Simulation summary

orthorhombic MgSiN2 (space group Pna21, no. 33), substitutional rhenium on the magnesium site (ReMg), 25% Re-doped; HSE06 hybrid DFT; computed widest gap near the Fermi level 1.713 eV; computed gap between filled and empty levels 1.116 eV; net spin moment of the cell 1 μB; vs experiment: undoped MgSiN2 (Pna21): band gap = 5.6 eV (X-ray emission and absorption)
LaAuOS (space group Cmme, no. 67), neutral oxygen vacancy (VO), simulation box of 32 atoms; MS0; computed widest gap near the Fermi level 0.643 eV; computed gap between filled and empty levels 0.000 eV